We ran LDA on Zn4Sb3PI4 (Cm) and found that its formation energy is -0.45 eV per atom. We ran r2SCAN+D3(BJ) on a 2D sheet of ZrVS2Se2 (P2/m) (2 layers thick) and found that its work function is 5.96 eV.